{"formula": "a-Si3N4 with an areal density of 4.3 per nm² for NH2 and 4.3 per nm² for NH", "case": "reaction N-H* + Hf(NMe2)4 → N-Hf(NMe2)3* + HNMe2 (Hf(NMe2)4 = tetrakis(dimethylamido)hafnium) at a full inhibitor layer of benzotriazole (bound by benzotriazole + NH2* → C6H4N3* + NH3; 3.4 per nm²), less one molecule per cell,, 10 Pa gas pressure, 1.16 nm² cell", "xc": "transition-state theory on ωB97M-V//r2SCAN+rVV10", "remark": "not checked against measurements; its edge-sharing tetrahedra may be unusually reactive; one patch of a glass that a learned potential made; the slab has a lower form; with estimated vibrations", "log10 of the site-normalized net reaction rate in s⁻¹ at 150 °C, with competing channels neglected": -10.1, "log10 of the site-normalized net reaction rate in s⁻¹ at 250 °C, with competing channels neglected": -9.5, "log10 of the site-normalized net reaction rate in s⁻¹ at 350 °C, with competing channels neglected": -9.0}
{"formula": "Si-terminated TaSi2(10-12) surface with one Si atom at 0.4 Å depth replaced by As", "xc": "RPBE on rescaled rev-vdW-DF2 geometries", "remark": "the same calculation in rev-vdW-DF2 missed its lab check on pure metals", "substitutional impurity formation energy (μ_As set by gaseous AsH3 minus 3/2 H2, μ_Si by bulk solid Si) [eV]": -1.13, "energy of the impurity at this site relative to the same kind of site 4.2 Å deep (negative means more stable here) [eV]": -1.33}
{"formula": "amorphous InGaZnO4 of low density (5.24 g/cm³)", "case": "O atom (bonded to 1 In, 1 Ga and 1 Zn at 1.80 to 2.10 Å), defect-free, quenched sample 2", "xc": "r2SCAN with semicore states", "remark": "such values missed their lab check; a learned potential made the glass", "¹⁷O QCC (C_Q) [MHz]": 4.79}
{"formula": "KNbO3 perovskite", "case": "pseudomorphic (001) layer, in-plane strain ε_xx = ε_yy = -2%, P4mm, pseudocubic axes b ≥ a, one domain, constant-strain conditions at 0 K", "xc": "r2SCAN+rVV10 with PBEsol's Born charges and ε∞", "remark": "this method missed its lab check; the cell is polar, so this may be a frozen ferroelectric's response; r2SCAN+rVV10 missed a lab check of how strain shifts anatase's soft mode", "field-induced polarization perpendicular to the film at 1 MV/cm, for the softer field polarity [μC/cm²]": 1.19, "dielectric energy storage density under 1 MV/cm perpendicular to the film for the softer field sign [J/cm³]": 0.60}
{"formula": "In-Ga-Zn oxide (amorphous, 3:1:2 metal atomic ratio)", "case": "Ga atom (bonded to 4 O; to 5 O without the defect; 2.33 Å from the defect) at an O vacancy holding one H (charge +1; as H on metal; the missing O was bonded to 2 In, 1 Ga and 1 Zn; nearest metals Zn at 2.0 Å, In at 2.1 Å, Ga at 2.3 Å, In at 2.5 Å and Zn at 3.2 Å)", "xc": "HSE06 on r2SCAN geometries", "remark": "such values missed their lab check; a learned potential made the glass", "⁷¹Ga quadrupolar coupling constant C_Q [MHz]": 19.0}
{"formula": "In-Ga-Zn oxide (amorphous, 1:2:1 metal atomic ratio)", "case": "Ga atom (bonded to 5 O; to 4 O without the defect; 2.06 Å from the defect) at an O vacancy (charge 0; the missing O was bonded to 1 In and 2 Ga; nearest metals In at 1.6 Å, Ga at 1.7 Å, Ga at 2.1 Å, Ga at 3.5 Å and Ga at 3.7 Å)", "xc": "r²SCAN", "remark": "not checked against measurements; a learned potential made the glass; with the core hole its sign may differ", "initial-state ΔBE(Ga 1s) vs. the Ga mean in the defect-free film [eV]": -0.12, "Ga 1s BE shift (initial state only, same atom, defective minus pristine) [eV]": -0.23}
{"formula": "aqueous cleavage of the Si-O bond of Si(OH)-O at a corner of the prism Si6O9, on the edge between its two triangles, whose other corners bear H (a cluster model of SiO2) by acid hydrolysis with H3O⁺", "case": "3 additional explicit H₂O, etchant at 1 mol L⁻¹, associative reaction path", "xc": "r2SCAN-D4/SMD//B3LYP-D4", "remark": "this method missed its lab check; probably too high, as the hydronium must stay beside the bond", "ΔG of the reactant complex vs. separated reactants (25 °C) [kJ/mol]": 30.7, "Gibbs free energy of the first transition state (Si-O bond formation) relative to the separated reactants at 25 °C [kJ/mol]": 77.3, "Gibbs free energy of the first intermediate (adduct) relative to the separated reactants at 25 °C [kJ/mol]": 74.0, "Gibbs free energy of the second transition state (H transfer) relative to the separated reactants at 25 °C [kJ/mol]": 94.9, "second-intermediate free energy referenced to the free reactants (adduct, 25 °C) [kJ/mol]": 97.6, "G(product complex) − G(separated reactants) at 25 °C [kJ/mol]": 36.0}
{"formula": "F⁻-induced Ge–Si bond scission in the SiGe model cluster Ge(SiH3)(OH)2-SiH3 in water", "case": "no further explicit waters, etchant at 1 mol/L, associative path", "xc": "B3LYP-D4/C-PCM", "remark": "this method missed its lab check; with so few waters the separated reactants lie too high, so the etchant seems too reactive; ωB97M-V's barriers for Ge and SiGe are far above those from measured etch rates", "free-energy increase ΔG at 25 °C between the two states identified by ωB97M-V as setting the barrier [kJ/mol]": 85.0}
{"formula": "La3In4Ge", "sg": "I4/mcm, no. 140", "case": "cell and coordinates from the r²SCAN meta-GGA", "xc": "r²SCAN", "mean Fermi velocity v_F [×10⁵ m/s]": 3.10}
{"formula": "oxidation of the Si–Ge bond in the SiGe cluster model Si(SiH3)2(OH)-GeH3 by H2O2 in aqueous solution", "case": "1 M etchant, +3 explicit H2O, multi-step oxidation", "xc": "PBE0-D3(BJ)/SMD//B3LYP-D4", "remark": "this method missed its lab check; in ωB97M-V/SMD it lies below a neighboring minimum, so is no barrier from that side", "ΔG_TS1 referenced to the separate reactants (Si–O bond making and H transfer, T = 25 °C) [kJ/mol]": 67.0}
{"formula": "α-cristobalite SiO2(101) with 4.9 Q³ silanols/nm²", "case": "Hf atom (in Cl3H2HfO3Zr; bonded to 3 O, and to 2 O of the surface) of the adsorbed product of the step Hf-O-H* + ZrCl4 → Hf-O-ZrCl3* + HCl (earlier: HfCl4 binds at O-H and loses Cl as HCl, then H2O replaces the grafted group's Cl with OH, releasing HCl (three times)), at a coverage of 0.61/nm²", "xc": "PBEsol ΔSCF on r2SCAN+rVV10 geometries", "remark": "not checked against measurements; the product may have lower forms; less sure for a transition metal in a compound", "Hf 4f7/2 CLS relative to Hf coordinated to 4 Cl in an isolated HfCl4 molecule [eV]": -1.16}
{"formula": "Zn0.67Mg0.33O in the flat-layer P6_3/mmc-type hexagonal structure (planarity imposed), cation sites 2.08% occupied by Ti and 2.08% vacant for charge neutrality", "case": "stress-free, Zn30Mg16TiO48 SQS supercell, one configuration", "xc": "GGA-PBEsol", "remark": "not checked against measurements", "E − E_wz [meV per formula unit]": 30.7}
{"formula": "bare Mo(110)", "case": "MoCl5 adsorbed on a full inhibitor layer of acetylacetone (enol) (bound by Hacac → C5H7O2* + ½ H2; 3.3 per nm²), less one molecule per cell,, 1.54 nm² cell", "xc": "transition-state theory on optB88-vdW//r2SCAN+rVV10", "remark": "not checked against measurements; with estimated vibrations", "Arrhenius activation energy E_a,des for desorption of the intact molecule, T = 400 °C [eV]": 2.99, "log10 of the molecular desorption rate constant in s⁻¹ at 250 °C": -10.8, "log10 of the molecular desorption rate constant in s⁻¹ at 400 °C": -4.3, "log10 of the molecular desorption rate constant in s⁻¹ at 550 °C": -0.3}
{"formula": "a-Ga-Zn-O (cation ratio Ga:Zn = 1:1)", "case": "O atom (neighbours Ga at 1.86 Å (which has 4 O), Ga at 1.88 Å (4 O), Ga at 1.92 Å (3 O); 3.09 Å from the defect) at an O vacancy (charge +1; the missing O was bonded to 2 Ga and 1 Zn; nearest metals Ga at 1.8 Å, Zn at 2.2 Å, Ga at 2.9 Å, Zn at 2.9 Å and Ga at 3.2 Å)", "xc": "LAK on r2SCAN geometries", "remark": "not checked against measurements; a learned potential made the glass; this form is never the stable one in HSE06", "¹⁷O a_iso [MHz]": -52.4, "principal value of A(¹⁷O) with the smallest magnitude [MHz]": -45.1, "principal value of A(¹⁷O) with the second-largest magnitude [MHz]": -45.4, "largest-magnitude principal value of the ¹⁷O hyperfine tensor [MHz]": -66.8}
{"formula": "a-In-Ga-O (cation ratio In:Ga = 3:1)", "case": "Ga atom (bonded to 4 O; 3.76 Å from the defect) (the lower in coupling of 2 such) at interstitial H (charge -1; as H on metal; nearest metals In at 1.9 Å, In at 2.0 Å, In at 3.2 Å, In at 3.4 Å and In at 3.5 Å)", "xc": "r²SCAN", "remark": "such values missed their lab check; a learned potential made the glass; usually not the lowest form at this charge", "⁷¹Ga quadrupolar coupling constant C_Q [MHz]": 13.7, "asymmetry parameter of the nuclear quadrupole interaction": 0.19}
{"formula": "C vacancy near the SiO2-covered polar faces of 4H-SiC", "case": "1.3 Å deep in 4H-SiC from interface 1, SiO2 on the (0001) Si face, 4-fold Si-coordinated site", "xc": "r²SCAN", "remark": "one site in one model; a metastable level in HSE06; includes a wider rearrangement of the stack; the same calculation in HSE06 missed its lab check", "thermodynamic transition level ε(0/-1) relative to the 4H-SiC valence band maximum [eV]": 2.36}